{"formula": "hydroxylated α-cristobalite SiO2(101) (single silanols, 4.9 OH/nm²)", "case": "band of the symmetric Si-O stretch of O bonded to two Si (mixed with the skeletal bend at Si bonded to C and three O; motion of the slab's own bonds; one mode per cell) at the reacting site after the step O-H* + Si(nPr)(OMe)3 → O-Si(nPr)(OMe)2* + MeOH, 1.6 nm² cell", "xc": "r²SCAN+rVV10", "remark": "not checked against measurements; the product may have lower forms; less sure, as it couples to atoms that were held", "infrared intensity (per cell, field normal to the surface) [km/mol]": 2.4}
{"formula": "clean Si(111)-2×2 with adatoms", "case": "band of the umbrella of BH3 bonded to Si (one mode per cell) at the reacting site after the step B2H6(g) → BH3* + BH3(g) (at an adatom and the nearest rest atom (bare Si and bare Si)), 1.5 nm² cell", "xc": "r²SCAN+rVV10", "remark": "not checked against measurements; this method's intensities are noisy on Si and Ge, and weak ones by twofold or more; the product may have lower forms", "infrared intensity (per cell, field normal to the surface) [km/mol]": 37}